DD-RSH-CAM predicts that interstitial H in ordered GeSe₀.₇₅S₀.₂₅ [P-1] (ordered alloy) has a nearest-neighbour H–Ge distance, charge state +1 of 1.51 angstrom and a nearest-neighbour H–Ge distance, charge state -1 of 1.75 angstrom.